Computed values

| Crystal | Space group | Theory | Remark | Formation energy [eV/atom] |
|---|---|---|---|---|
| Pd2Ni6PtFeMn2 | P1 | hybrid DFT (HSE06) | doubtful: it includes the strain energy of another functional's geometry | -0.4 |